DFT results

Crystal & Symmetry & Method & Result \\
\hline
trigonal YCu$_{2}$AgP$_{2}$ & P$\bar{3}$m1 & r2SCAN & nearest neighbours (Cu–P) 2.31 Å; nearest neighbours (Cu–Ag) 2.76 Å; nearest neighbours (Y–P) 2.87 Å \\
tetragonal CrMnFe & I4mm & r2SCAN & plasma frequency 3.96 eV; rms Fermi velocity 4.25 ×10⁵ m/s; resistivity times mean free path 14.4 ×10⁻¹⁶ Ω m²; lowest plasma frequency 2.48 eV; highest plasma frequency 4.53 eV; resistivity times mean free path along best axis 11.2 ×10⁻¹⁶ Ω m² \\
Ta2Ru5AlB2 & P4/mbm & r2SCAN & resistivity times mean free path along worst axis 45.7 ×10⁻¹⁶ Ω m² \\
NaMgNpCl6 & P-31c & r2SCAN+U & site moments (Np) 3.71 μB \\
orthorhombic LaAuGaAl$_{2}$ & Imm2 & r2SCAN & plasma frequency 4.20 eV; rms Fermi velocity 7.63 ×10⁵ m/s; resistivity times mean free path 22.4 ×10⁻¹⁶ Ω m²; lowest plasma frequency 3.97 eV; highest plasma frequency 4.41 eV; resistivity times mean free path along best axis 20.7 ×10⁻¹⁶ Ω m² \\
Ca3Pt3Ga & Cmcm & r2SCAN & states at the Fermi level 0.39 per eV per atom \\
hexagonal YZr$_{5}$ & P$\bar{6}$2m & r2SCAN & width of hyperbolic range 0.00 eV; mean interband ε2 from 800 to 2500 nm 47 \\
tetragonal Sc$_{4}$MgIn$_{5}$ & P4/mmm & r2SCAN & reflectance (450 nm) 57 %; reflectance (550 nm) 55 %; reflectance (633 nm) 52 %; reflectance (650 nm) 52 % \\